First-principles data

formula	space group	case	method	relaxed interlayer spacing (layers 1 and 2 from the top) [Å]	relaxed interlayer spacing (layers 2 and 3 from the top) [Å]	relaxed interlayer spacing (layers 3 and 4 from the top) [Å]
NiAl	Pm-3m	self-supporting film (orientation (100), thickness 1.29 nm), 9-layer slab, Al-terminated on both sides	r²SCAN	1.326	1.489	1.450